crystal & symmetry & method & result \\
\hline
CuGd2CsTe4 & C2/m & r²SCAN+rVV10 & nearest neighbours (Cu–Te) 2.55 Å; nearest neighbours (Gd–Cu) 2.90 Å; nearest neighbours (Gd–Te) 3.00 Å; nearest neighbours (Cs–Te) 3.71 Å \\
CuPd2Sr2 & Immm & DFT-r2SCAN & nearest neighbours (Pd–Cu) 2.62 Å; nearest neighbours (Sr–Pd) 3.12 Å \\